Task: estimate the r²SCAN result for the silicon–nitrogen complex (Si<sub>Zn</sub>–N<sub>O</sub>) in zinc monoxide (charge +1).
Answer: q<sub>Bader</sub>(O) for one atom 2.1 Å from the defect center -1.48 e, O Bader charge averaged over 2 atoms located 2.2 Å from the center of the defect -1.48 e, Zn Bader charge averaged over 3 atoms located 2.5 Å from the center of the defect 1.24 e, q<sub>Bader</sub>(Zn) for one atom 3.0 Å from the defect center 1.28 e, q<sub>Bader</sub>(O) for one atom 3.1 Å from the defect center -1.27 e and Zn Bader charge averaged over 2 atoms located 3.3 Å from the center of the defect 1.28 e

Task: estimate the r2SCAN on r2SCAN+rVV10 geometries result for a surface O atom (bonded to H and Hf; accepting an H bond from O; level with the surface's top heavy atom; one of 3 alike) of OH-terminated m-HfO<sub>2</sub>(-111) (terminal OH: 2.3 nm⁻², bridging OH: 2.3 nm⁻²).
Answer: initial-state Bader charge of O (no core hole) -1.27 e and O Bader charge (core-hole state, incl. hole charge) -0.77 e

Task: estimate the r2SCAN on r2SCAN+rVV10 geometries result for an O atom (bonded to C, and to Ga of the surface) of intact adsorbed acetic acid on amorphous InGaZnO4 with 6.9 OH per nm² (coverage 0.86 per nm²) (remark: one small patch, and a learned potential made the glass; the surface is metastable, as it has a lower form).
Answer: initial-state Bader charge of O (no core hole) -1.27 e, O Bader charge (core-hole state, incl. hole charge) -0.73 e and increase in the adsorbate's Bader electron population with the core hole (an overestimate of the charge transfer) 0.19

Task: estimate the r²SCAN result for interstitial O in hexagonal La2O3 (P-3m1) (charge -2).
Answer: q<sub>Bader</sub>(O) for one atom 0.0 Å from the defect center -1.34 e, La Bader charge averaged over 6 atoms located 2.6 Å from the center of the defect 2.08 e, O Bader charge averaged over 6 atoms located 2.6 Å from the center of the defect -1.35 e, O Bader charge averaged over 2 atoms located 3.1 Å from the center of the defect -1.44 e, O Bader charge averaged over 2 atoms located 4.6 Å from the center of the defect -1.38 e and La Bader charge averaged over 6 atoms located 4.9 Å from the center of the defect 2.06 e

Q: What does r2SCAN on r2SCAN+rVV10 geometries give for an O atom (bonded to S, and to Mo of the surface; one of 2 alike) of intact adsorbed MeSO3H on uncovered (110) face of molybdenum (coverage 0.89 per nm²) (remark: at best metastable, as a reacted form is lower)?
A: The initial-state Bader charge of O (no core hole) is -1.35 e, the O Bader charge (core-hole state, incl. hole charge) is -0.81 e and the increase in the adsorbate's Bader electron population with the core hole (an overestimate of the charge transfer) is 0.47.

Task: estimate the r2SCAN on r2SCAN+rVV10 geometries result for an O atom (in C4MoO4; bonded to C and Mo) of reacted Mo(CO)6 (split into C4MoO4 (on Rh) and 2 × CO (on Rh)) on uncovered (111) face of rhodium (coverage 1.01 per nm²) (remark: other products may be lower).
Answer: initial-state Bader charge of O (no core hole) -1.15 e, O Bader charge (core-hole state, incl. hole charge) -0.75 e and increase in the adsorbate's Bader electron population with the core hole (an overestimate of the charge transfer) 0.98

Task: estimate the r²SCAN result for oxygen-site carbon in beta-gallium sesquioxide (C2/m) (charge 0, on the O site with 3 Ga at 1.84 to 1.94 Å).
Answer: q<sub>Bader</sub>(O) for one atom 1.6 Å from the defect center -1.15 e, Ga Bader charge averaged over 2 atoms located 1.9 Å from the center of the defect 1.70 e, q<sub>Bader</sub>(Ga) for one atom 2.0 Å from the defect center 1.81 e, O Bader charge averaged over 2 atoms located 2.8 Å from the center of the defect -1.30 e, O Bader charge averaged over 2 atoms located 2.9 Å from the center of the defect -1.31 e and Ga Bader charge averaged over 2 atoms located 2.9 Å from the center of the defect 1.89 e

Task: estimate the r²SCAN result for O bound to a monovacancy in wolfram (Im-3m) (O next to 5 W).
Answer: QTAIM atomic charge q(O) -1.22 e and oxygen atomic volume V from Bader partitioning 9.5 Å³